DFT results

Compound & System & Method & Remark & Energy (enthalpy) relative to AcBbA BcCaB stacking [meV per unit cell] \\
\hline
bilayer of α-In2Se3 (fourfold side down) on α-In2Se3 (fourfold side up) midway between AcBbA BcCaB and AcBbA CaAbC stacking & vertical pressure P_z = 1 GPa, site labels in bottom-up order, uppercase anions & HSE06-D3(BJ) on r²SCAN+rVV10 geometries & not checked against measurements; a layer's own planes slip at some shifts, so it may keep its form only by symmetry; sensitive to the layer spacing, which this method didn't relax & 42.14 \\